Calculated properties

| Formula | Symmetry | System | Method | Remark | Result |
|---|---|---|---|---|---|
| α-cristobalite SiO2(101) with a single-silanol density of 4.9 nm⁻² | - | reaction O-Ti(C5Me5)(OMe)2* + H2O → O-Ti(C5Me5)(OH)(OMe)* + MeOH (co-reactant's ligand exchange; following O-H* + Ti(C5Me5)(OMe)3 → O-Ti(C5Me5)(OMe)2* + MeOH; the grafted Ti is bonded to one O of the surface), periodic cell with a 1.63 nm² cross section | rev-vdW-DF2//r2SCAN+rVV10 | r2SCAN+rVV10 missed its lab check on barriers | activation barrier (from the adsorbed state) 0.74 eV; transition-state energy (relative to the separated reactants) 0.06 eV; reverse barrier (from the adsorbed products) 0.02 eV; overall barrier (largest rise from any state to a later one, desorption included) 0.88 eV |
| Au | Fm-3m | suspended (111)-oriented film, 0.71 nm in thickness,, 3-atomic-layer slab, ordered F adsorption on the top side at a coverage of 6.8 × 10¹⁴ atoms/cm², conduction along [10-1] at 300 K | r2SCAN | not checked against measurements | ballistic conductance per width (Fermi level shifted by -0.2 eV) 5.32 G₀/nm; ballistic conductance per width (Fermi level shifted by -0.1 eV) 5.45 G₀/nm; ballistic conductance per width (Fermi level shifted by +0.1 eV) 5.61 G₀/nm; ballistic conductance per width (Fermi level shifted by +0.2 eV) 5.68 G₀/nm |
| Ir(C2H4)2(acac) adsorbed on Ir(211) precovered with 5.5 H per nm² | - | 1.82 nm² cell, acac: acetylacetonate | RPBE//rev-vdW-DF2 | the same calculation in rev-vdW-DF2 missed its lab check on clean surfaces | adsorption energy (negative if bound) 0.55 eV |
| monoclinic HfO2(010) between TiN(001) electrodes | - | added O atom (bonded to 6 Ti at 2.18 to 2.21 Å; 4.2 Å into the electrode from the electrode's outer plane) at O on N's site (4.2 Å into the electrode from the electrode's outer plane) in a stack | PBEsol ΔSCF on r2SCAN geometries | atoms' shifts narrowly missed their lab check; one small model of the interface; the stack has a lower, rebuilt form | core-level O 1s binding energy (from the Fermi level, calibrated to one measured line) 531.39 eV |
| Hf0.5Zr0.5O2:Ba (Pca2₁, 3.12% cation-site substitution, 1.56% of O sites vacant for charge balance) | - | polar-phase (001) in-plane lattice, ε∥ = 0%, this phase in its lowest-energy epitaxial orientation, single quasirandom Zr16Hf15BaO63 supercell | r2SCAN+rVV10 | - | volume per cation site 33.83 Å³; mean in-plane stress (positive if tensile) 0.1 GPa |
| aqueous oxidation of the Si-C bond in Si(OH)F2-CH3, a cluster model of a low-k organosilicate, by H2O2 with F⁻ | - | 3 extra waters included explicitly, relative to the preassociated etchant at 1 M, multistep oxidation path | B3LYP-D4/C-PCM | this method missed its lab check | Gibbs energy rise at 25 °C (between the two points that set ωB97M-V's barrier) 110.2 kJ/mol |
| the first intermediate in the aqueous cleavage of the Si-O bond of Si(OH)3-OH by HF | - | 4 further explicit waters, etchant at 1 mol/L, associative path; at this point: adduct | B3LYP-D4/C-PCM | - | Si-O distance (bond to the leaving group) 1.767 Å; Si-F distance (new bond) 1.745 Å; angle between the new bond and the bond to the leaving group 178 degrees |
| N-doped Si3Ge (P-4m2, 1.04% of Si sites substituted, 3.8×10²⁰ cm⁻³) | - | ordered alloy, periodic array of neutral dopants, site next to 4 Si, undoped r2SCAN lattice, site symmetry m, no SOC | TASK on r2SCAN geometries | not checked against measurements; another form is close in energy, and other methods may prefer it | band velocity relative to the undoped band's (corrected for the array's band folding, conduction band, at the level that one electron per dopant would reach) 0.94; spectral weight kept by the unfolded band (conduction band, at the level that one electron per dopant would reach) 91 %; share of the band on N (conduction band, at the level that one electron per dopant would reach) 0.4 %; share of the band on the replaced atom before doping (conduction band, at the level that one electron per dopant would reach) 0.3 % |
| gaseous PdOCl | - | name: chlorooxopalladium | G0W0@ωB97X-D3(BJ)//ωB97X-D3(BJ) | not checked against measurements | binding energy of occupied level 7 (counted from the highest, with levels of like energy grouped) 13.0 eV; binding energy of occupied level 8 (counted from the highest, with levels of like energy grouped) 13.4 eV; binding energy of occupied level 9 (counted from the highest, with levels of like energy grouped) 13.7 eV; binding energy of occupied level 10 (counted from the highest, with levels of like energy grouped) 15.0 eV; binding energy of occupied level 11 (counted from the highest, with levels of like energy grouped) 16.1 eV; binding energy of occupied level 12 (counted from the highest, with levels of like energy grouped) 16.8 eV |
| aqueous-phase acidic hydrolysis of the silicon–nitrogen bond by H3O⁺ in silicon nitride modeled as the SiF3-N(SiH3)2 cluster | - | cluster-continuum, 1 added explicit waters, etchant at 1 M, addition–elimination via an adduct | PBE0-D3(BJ)/SMD//B3LYP-D4 | this method missed its lab check; with so few waters the barrier may be far off; ωB97M-V's Si-N barriers are far below those from measured etch rates | Gibbs energy barrier at 25 °C (largest rise from the reactants or any minimum reached first) 93.7 kJ/mol; log10 of the Eyring rate per bond in s⁻¹ (25 °C, 1 mol/L of etchant) -3.6 |
| pristine Co(0001) | - | band of the antisymmetric Co-O stretch of O bonded to three Co (2 modes per cell) at the reacting site after the step MoO2Cl2 → MoOCl2* + O*, lateral cell size 0.8 nm² | r2SCAN+rVV10 | the product may have lower forms | mean length of the stretching bonds 1.855 Å; Cartesian force constant between the bond's two atoms (along the bond) 9.7 eV/Å² |
| monoclinic ZrO2 | P21/c | Al substitutional on Zr (Al(Zr)), charge state -1, free-carrier scattering neglected, defect concentration 1 × 10²⁰ cm⁻³ | HSE06 (partly with r2SCAN force constants) + T-matrix and Boltzmann transport | the same calculation in r2SCAN missed its lab check on dopants that give free carriers; the defect's scattering is probably a little low; the host's anharmonic force constants fit less well than usual | mean phonon-defect scattering rate from the force-constant change alone (3 THz) 120 ns⁻¹ |